First-principles data

Calculations on Cs2MoOCl5(100) (space group I4mm, #107) (3.6 Å thick film) with DFT (PBEsol) yield a surface energy γ of 0.1 J m⁻².

With HSE06 hybrid DFT, we obtain for WCrB2(110) (space group I4_1md, #109) (4.3 Å thick film) (remark: doubtful: it includes the strain energy of another functional's geometry) a surface energy γ of 2.9 J m⁻².